Computed values

At the MACE-MPA-0 (machine-learned potential) level, LiGaSSe [P3m1, no. 156] shows a shear modulus (Hill average) of 25.57 GPa, a Young's modulus (Hill average) of 66.41 GPa, an elastic constant C11 of 115.2 GPa, an elastic constant C12 of 56.38 GPa, an elastic constant C13 of 17.29 GPa and an elastic constant C33 of 94.05 GPa. At the PET-OMat-S (machine-learned potential) level, CoAg2Sn2 [P-6m2, no. 187] shows a shear modulus (Hill average) of 38.79 GPa, a Young's modulus (Hill average) of 101.9 GPa, an elastic constant C11 of 143.7 GPa, an elastic constant C12 of 72.29 GPa, an elastic constant C13 of 57.54 GPa and an elastic constant C33 of 158.2 GPa.